Computed values

1. MgTi3 [P63/mmc]: r²SCAN volumetric mass density 3.74 g cm⁻³, E_compound − E_competing phases 152 meV/atom, cohesive energy of the solid 3.79 eV/atom, total density of states (TDOS) at EF 0.31 per eV per atom
2. Ba₅As₃O [I4/mcm, no. 140]: r²SCAN volumetric mass density 5.19 g cm⁻³, E_compound − E_competing phases 40 meV/atom, cohesive energy of the solid 4.04 eV/atom
3. ZnInPSe [R3m]: r²SCAN+rVV10 volumetric mass density 4.99 g cm⁻³, E_compound − E_competing phases 19 meV/atom, cohesive energy of the solid 3.21 eV/atom
4. Hg2TeO4 [C2/c]: r²SCAN+rVV10 volumetric mass density 8.50 g cm⁻³, E_compound − E_competing phases 9 meV/atom, cohesive energy of the solid 2.97 eV/atom
5. CuPt-ordered Ga₂AsP: r²SCAN volumetric mass density 4.74 g cm⁻³, E_compound − E_competing phases 10 meV/atom, cohesive energy of the solid 3.46 eV/atom
6. spinel nickel cobalt sulphide: r²SCAN volumetric mass density 5.04 g cm⁻³, E_compound − E_competing phases -2 meV/atom, cohesive energy of the solid 4.24 eV/atom, total density of states (TDOS) at EF 0.42 per eV per atom
7. SnZn₂GeAs₄ [I-4, no. 82]: r²SCAN volumetric mass density 5.40 g cm⁻³, E_compound − E_competing phases 6 meV/atom, cohesive energy of the solid 2.93 eV/atom
8. CdGeO3 [C2/c]: r²SCAN+rVV10 volumetric mass density 6.03 g cm⁻³, E_compound − E_competing phases 14 meV/atom, cohesive energy of the solid 4.47 eV/atom; vs expt.: density = 5.7 g/cm³ (diopside type, direct density measurement)
9. ScMg2Zn [I4/mmm]: r²SCAN volumetric mass density 3.28 g cm⁻³, E_compound − E_competing phases 10 meV/atom, cohesive energy of the solid 2.42 eV/atom, total density of states (TDOS) at EF 0.40 per eV per atom
10. Cu2MoSe4 [I-42m]: rev-vdW-DF2 volumetric mass density 5.48 g cm⁻³, E_compound − E_competing phases 57 meV/atom
11. α-ThSi2-type lanthanum disilicide: vdW-DF-cx volumetric mass density 5.09 g cm⁻³, E_compound − E_competing phases -23 meV/atom, total density of states (TDOS) at EF 0.55 per eV per atom; vs expt.: density = 5 g/cm³ (tetragonal, ThSi2 type)
12. Ba3Ti3O8 [Cmcm]: r²SCAN volumetric mass density 5.64 g cm⁻³, E_compound − E_competing phases 14 meV/atom, cohesive energy of the solid 6.30 eV/atom, total density of states (TDOS) at EF 0.23 per eV per atom
13. Ag3ZnF6 [P21/c]: r²SCAN volumetric mass density 6.16 g cm⁻³, E_compound − E_competing phases 15 meV/atom, cohesive energy of the solid 3.15 eV/atom
14. CuCaSb [P6₃/mmc, no. 194]: rev-vdW-DF2 volumetric mass density 5.42 g cm⁻³, E_compound − E_competing phases -66 meV/atom, total density of states (TDOS) at EF 0.05 per eV per atom
15. BaCu2As2 [I4/mmm]: r²SCAN volumetric mass density 6.61 g cm⁻³, E_compound − E_competing phases 8 meV/atom, cohesive energy of the solid 3.73 eV/atom, total density of states (TDOS) at EF 0.48 per eV per atom
16. pyrochlore neodymium tin oxide: r²SCAN volumetric mass density 7.08 g cm⁻³, E_compound − E_competing phases -123 meV/atom